Simulation summary

RuAl (ruthenium monoaluminide) in Pm-3m, No. 221, one I atom captured by the Al monovacancy by PBEsol on rescaled r2SCAN geometries (remark: not checked against measurements; the lowest interstitial has a host atom off its site, which may take a high barrier to reach; the small cell strains the interstitial, raising its energy; the lone vacancy reconstructs, with one Ru atom moved from its own site to a site of Al) => log10 of the vacancy concentration per host atom required to trap 50% of the I at 100 °C -117.4, log10 of the vacancy concentration per host atom required to trap 50% of the I at 400 °C -64.3, log10 of the vacancy concentration per host atom required to trap 50% of the I at 800 °C -39.7